Calculated properties

Li4Zn2F9 (P-3c1) was studied in r²SCAN, where its plasma energy ħω_p equals 0.70 eV, its √⟨v_F²⟩ equals 0.55 ×10⁵ m/s, its ρ0 × λ equals 59.9 ×10⁻¹⁶ Ω m², its lowest free-carrier plasma energy equals 0.64 eV, its largest intraband plasma frequency equals 0.81 eV and its electrical resistivity times electron mean free path (ρ·λ) for transport along the best axis equals 45.5 ×10⁻¹⁶ Ω m².